First-principles data

[PBEsol] Pt₆TiY (No. 123), neutral Pt vacancy (next to 8 Pt and 4 Ti), 32-atom cell, from the pure elements: formation energy = 2.3 eV
[r2SCAN] As₂CuFe₂H₂O₁₀ (No. 2), Sb-for-As substitution, 1 in 4 (remark: not the ground state): net spin moment of the cell = 22 μB, largest spin moment on one atom = 4.048 μB
[r2SCAN] (101) LuPb₂ surface (No. 139), 10.9 Å film: surface energy = 0.7 J/m²
[r²SCAN+rVV10] At₂Mn (No. 12), neutral Cu at an interstitial site, 36-atom cell: largest shift of a host atom = 0.064 Å